Computed values

cubic silicon (space group Fd-3m), Ru substituting for Si at the Lomer dislocation, Burgers vector 1/2⟨110⟩, line along ⟨110⟩, glide plane (001), core structure: 5/7 ring, one defect per 15.4 Å of line by DFT-r2SCAN (remark: the crystal between the cell's cores is strongly sheared) → distance between ruthenium and its closest atom in the bulk, charge 0 2.31 Å, Lowdin charge of Ru, bulk defect in charge state 0 0.07 e, defect-induced volume change upon relaxation in the bulk, charge 0 -2.9 Å^3